Simulation summary

According to r²SCAN, tetragonal AgAsPd$_{2}$ (P4/mmm) has a reflectance (450 nm) of 52 %, a reflectance (550 nm) of 56 %, a reflectance (633 nm) of 63 % and a reflectance (650 nm) of 64 %. At the r²SCAN level, monoclinic Be$_{2}$InO$_{6}$P (C2/c) shows a mean electron mass of 0.63 m_e.